{"formula": "C11H8Br2", "sg": "P-1", "xc": "r2SCAN+rVV10 shifted to the HSE06 gap", "refractive index at long wavelengths": 1.95, "electronic permittivity": 3.81, "refractive index at 589 nm": 2.05, "birefringence at long wavelengths": 0.510, "birefringence at 589 nm": 0.630, "Abbe number": 12}
{"formula": "Cs4CeF7", "sg": "C2/m", "xc": "r2SCAN+U shifted to the HSE06 gap", "refractive index at long wavelengths": 1.46, "electronic permittivity": 2.14, "refractive index at 589 nm": 1.47, "birefringence at long wavelengths": 0.014, "birefringence at 589 nm": 0.015, "Abbe number": 74}
{"formula": "Rb3KFe2O8", "sg": "P-3m1", "xc": "r2SCAN+U shifted to the HSE06 gap", "refractive index at long wavelengths": 1.85, "electronic permittivity": 3.44, "refractive index at 589 nm": 1.93, "birefringence at long wavelengths": 0.061, "birefringence at 589 nm": 0.070, "Abbe number": 15}
{"formula": "CoMnIO6", "sg": "P-31c", "xc": "r2SCAN+U shifted to the HSE06 gap", "refractive index at long wavelengths": 2.16, "electronic permittivity": 4.65, "refractive index at 589 nm": 2.25, "birefringence at long wavelengths": 0.146, "birefringence at 589 nm": 0.169, "Abbe number": 15}
{"formula": "C8H9NO2", "sg": "P21/c", "xc": "r2SCAN+rVV10 shifted to the HSE06 gap", "refractive index at long wavelengths": 1.83, "electronic permittivity": 3.35, "refractive index at 589 nm": 1.90, "birefringence at long wavelengths": 0.442, "birefringence at 589 nm": 0.515, "Abbe number": 15}
{"formula": "C15H18N2O2S", "sg": "P-1", "xc": "r2SCAN+rVV10 shifted to the HSE06 gap", "refractive index at long wavelengths": 1.78, "electronic permittivity": 3.18, "refractive index at 589 nm": 1.83, "birefringence at long wavelengths": 0.118, "birefringence at 589 nm": 0.133, "Abbe number": 21}
{"formula": "Al2(HPO3)3·4H2O", "sg": "P21", "xc": "r2SCAN shifted to the HSE06 gap", "refractive index at long wavelengths": 1.53, "electronic permittivity": 2.33, "refractive index at 589 nm": 1.54, "birefringence at long wavelengths": 0.009, "birefringence at 589 nm": 0.009, "Abbe number": 80}
{"formula": "Na3CeAc2S6", "sg": "C2/m", "xc": "r2SCAN+rVV10 shifted to the HSE06 gap", "refractive index at long wavelengths": 2.03, "electronic permittivity": 4.12, "refractive index at 589 nm": 2.08, "birefringence at long wavelengths": 0.089, "birefringence at 589 nm": 0.100, "Abbe number": 27}
{"formula": "Na3RhH4", "sg": "Cmcm", "xc": "r2SCAN shifted to the HSE06 gap", "refractive index at long wavelengths": 2.35, "electronic permittivity": 5.52, "birefringence at long wavelengths": 1.010, "birefringence at 589 nm": 0.488, "onset of direct absorption at 1 per μm [eV]": 1.55, "computed onset above band gap [eV]": 0.05}
{"formula": "RbLiZnPo2", "sg": "I-4m2", "xc": "r2SCAN+rVV10 shifted to the HSE06 gap", "refractive index at long wavelengths": 2.66, "electronic permittivity": 7.08, "refractive index at 589 nm": 3.02, "birefringence at long wavelengths": 0.016, "birefringence at 589 nm": 0.081, "onset of direct absorption at 1 per μm [eV]": 1.50}
{"formula": "Cs3EuSb2O6", "sg": "P-3m1", "xc": "r2SCAN shifted to the HSE06 gap", "refractive index at long wavelengths": 1.90, "electronic permittivity": 3.61, "refractive index at 589 nm": 2.08, "birefringence at long wavelengths": 0.111, "birefringence at 589 nm": 0.224, "onset of direct absorption at 1 per μm [eV]": 2.46}
{"formula": "CaFe2F10", "sg": "Pc", "xc": "r2SCAN+U shifted to the HSE06 gap", "refractive index at long wavelengths": 1.64, "electronic permittivity": 2.67, "refractive index at 589 nm": 1.68, "birefringence at long wavelengths": 0.165, "birefringence at 589 nm": 0.184, "Abbe number": 17}